DFT results

We ran LDA on Ge2V2Te5 [P-3m1] (remark: doubtful) and found that its electronic density of states near the Fermi level (within about 0.2 eV) is 0.867 states/eV per atom.
When MoC [P3m1] is calculated with r2SCAN, the cell volume per atom is 11.9 Å³/atom.